[r2SCAN+U] GeMoO4 in I41md, No. 109: average on-site IFC (Ge) = 341 N/m, average on-site IFC (Mo) = 478 N/m, average on-site IFC (O) = 249 N/m
[DFT (r2SCAN)] KRh2As2 in I4/mmm, No. 139: average on-site IFC (K) = 28 N/m, average on-site IFC (Rh) = 217 N/m, average on-site IFC (As) = 167 N/m
[DFT (r2SCAN)] NbRh3 in Pm-3m, No. 221: average on-site IFC (Nb) = 156 N/m, average on-site IFC (Rh) = 193 N/m
[r2SCAN+U] Ca2VO3 in Immm, No. 71: average on-site IFC (Ca) = 177 N/m, average on-site IFC (V) = 161 N/m, average on-site IFC (O) = 146 N/m
[r2SCAN+U] NiMn2Ti3(PO4)6 in R3, No. 146: average on-site IFC (Ni) = 215 N/m, average on-site IFC (Mn) = 107 N/m, average on-site IFC (Ti) = 408 N/m, average on-site IFC (P) = 989 N/m, average on-site IFC (O) = 350 N/m
[DFT (r2SCAN)] ScIn3S6 in P21/m, No. 11: average on-site IFC (Sc) = 87 N/m, average on-site IFC (In) = 122 N/m, average on-site IFC (S) = 114 N/m
[DFT (r2SCAN)] GeNb2O6 in R3m, No. 160: average on-site IFC (Ge) = 136 N/m, average on-site IFC (Nb) = 498 N/m, average on-site IFC (O) = 209 N/m
[DFT (r2SCAN)] Ta4AlC3 MAX phase: average on-site IFC (Ta) = 291 N/m, average on-site IFC (Al) = 103 N/m, average on-site IFC (C) = 282 N/m
[DFT (r2SCAN)] Y-124 (Ba2YCu4O8): average on-site IFC (Ba) = 102 N/m, average on-site IFC (Y) = 163 N/m, average on-site IFC (Cu) = 254 N/m, average on-site IFC (O) = 145 N/m
[DFT (r2SCAN)] Ca2Ru3O8 in C2/m, No. 12: average on-site IFC (Ca) = 126 N/m, average on-site IFC (Ru) = 457 N/m, average on-site IFC (O) = 201 N/m
[DFT (r2SCAN)] defect chalcopyrite CoGa2S4: average on-site IFC (Co) = 146 N/m, average on-site IFC (Ga) = 181 N/m, average on-site IFC (S) = 155 N/m
[DFT (r2SCAN)] Mg2SiO4 in Fddd, No. 70: average on-site IFC (Mg) = 150 N/m, average on-site IFC (Si) = 767 N/m, average on-site IFC (O) = 298 N/m
[r2SCAN+rVV10] C8H4O4Sn in C2, No. 5: average on-site IFC (Sn) = 136 N/m, average on-site IFC (H) = 229 N/m, average on-site IFC (C) = 798 N/m, average on-site IFC (O) = 401 N/m
[DFT (r2SCAN)] Ba2AuScO6 in Fm-3m: average on-site IFC (Ba) = 113 N/m, average on-site IFC (Au) = 707 N/m, average on-site IFC (Sc) = 203 N/m, average on-site IFC (O) = 170 N/m
[DFT (r2SCAN)] L12 TaIr3 in Pm-3m: average on-site IFC (Ta) = 213 N/m, average on-site IFC (Ir) = 263 N/m
[DFT (r2SCAN)] Zn2SiF8 in C2/m: average on-site IFC (Zn) = 160 N/m, average on-site IFC (Si) = 609 N/m, average on-site IFC (F) = 170 N/m